{"compound": "α-cristobalite SiO2(101) with 4.9 single silanols per nm²", "system": "C atom (in C4H12NO3Si; bonded to N and 3 C) of the adsorbed product of the step O-SiH2(NHtBu)* + O3 → O-SiH(NHtBu)(OOOH)* (earlier: SiH2(NHtBu)2 binds at O-H and loses NHtBu as tBuNH2), coverage 0.61 per nm²", "method": "r2SCAN+rVV10", "remark": "the product may have lower forms", "C-N bond distance [angstrom]": 1.50, "minimum C–C bond length [angstrom]": 1.52, "d_max(C–C) [angstrom]": 1.53, "Δz above the uppermost heavy atom of the adsorbate-free surface [angstrom]": 2.3}